Simulation summary

With HSE06, we obtain for an O vacancy with one H 3.4 Å away (charge 0; as H on metal; the missing O was bonded to 3 In and 1 Ga; the metals nearest to the vacant site are In at 1.6 Å, Ga at 2.2 Å, In at 2.3 Å, In at 3.3 Å and Ga at 3.6 Å) in amorphous In-Ga-O with In:Ga = 1:1 (remark: not checked against measurements; a learned potential made the glass) an energy relative to the mean of the two neighbouring charge states (positive if this form is never stable) of 0.79 eV.

Calculations on an O vacancy (charge +1; the missing O was bonded to 2 Ga and 1 Zn; nearest metals Ga at 1.7 Å, Zn at 2.3 Å, Ga at 3.1 Å, Ga at 3.3 Å and Ga at 3.4 Å) in amorphous Ga-Zn oxide (Ga:Zn = 2:1) with HSE06 (remark: not checked against measurements; a learned potential made the glass; it may ionize in a larger cell) yield an energy relative to the mean of the two neighbouring charge states (positive if this form is never stable) of 1.01 eV.